{"formula": "B2 cobalt aluminide", "sg": "Pm-3m, No. 221", "case": "+1.5% strain applied along the [001] axis", "xc": "MEAM (force field)", "lowest optical phonon at the zone centre (negative if imaginary) [cm⁻¹]": 291.0}
{"formula": "CrCo2Al", "sg": "Fm-3m", "xc": "PBEsol", "density [g/cm³]": 7.303, "mean distance to the nearest neighbour [Å]": 2.440, "lattice constant a [Å]": 5.636, "mean distance from the Co site to its 8 nearest neighbours [Å]": 2.440, "observed": "a = 5.74 Å (L2_1, polycrystal, annealed 1100 K, 5 d)"}
{"formula": "TaNbO5", "sg": "Pmm2", "case": "+2.25% shear strain between [100] and [001]", "xc": "PBEsol", "energy relative to the unstrained cell [meV/atom]": 1.247, "shear stress [GPa]": 1.288}
{"formula": "monoclinic Mg5ZnS6", "sg": "C2/m, No. 12", "case": "+2% axial strain along [100] at fixed cross-section", "xc": "r2SCAN", "mean distance to the nearest neighbour [Å]": 2.584, "shortest distance from S to its first shell of neighbours [Å]": 2.570, "longest distance from S to its first shell of neighbours [Å]": 2.634}
{"formula": "monoclinic Cu2GeO2", "sg": "C2/c, No. 15", "xc": "PBE", "remark": "without LO-TO splitting", "top optical phonon [cm⁻¹]": 563}
{"formula": "monoclinic In2FeNiO6", "sg": "C2/c, No. 15", "xc": "PBE+U", "energy of formation [eV per atom]": -1.56}
{"formula": "hexagonal BiNbC2", "sg": "P63mc, No. 186", "case": "pressure: 2 GPa", "xc": "r²SCAN+D3(BJ)-ATM", "volume [Å³ per atom]": 18.4}
{"formula": "rhombohedral PbGeBi2", "sg": "R3m, No. 160", "xc": "PET-MAD-S 1.6 (machine-learned potential)", "remark": "doubtful: it relaxed to a cell whose proportions differ from the given one's by over 8%", "bulk modulus [GPa]": 32}
{"formula": "monoclinic PtNi3Si4", "sg": "Pm, No. 6", "case": "pressure: 2.5 GPa", "xc": "PBEsol", "theoretical band gap [eV]": 0.00}
{"formula": "SnSi7", "sg": "P3m1", "xc": "PBEsol", "energy of formation [eV per atom]": 0.09}
{"formula": "cubic BeY3PS4", "sg": "P-43m, No. 215", "xc": "PBE", "energy of formation [eV per atom]": -1.58}
{"formula": "monoclinic Fe3Ag3Se4", "sg": "Cm, No. 8", "xc": "PBEsol", "mean distance from the Ag site to its first shell of neighbours [Å]": 2.744}